Calculated properties

Compound; Case; Theory; Distance from hafnium to the furthest atom in its first coordination sphere [Å]; ε_⊥ (normal to the (001) plane) [%]
ferroelectric orthorhombic hafnium(IV) oxide; (001) plane strained biaxially by -2%; DFT-PBEsol; 2.189; 1.383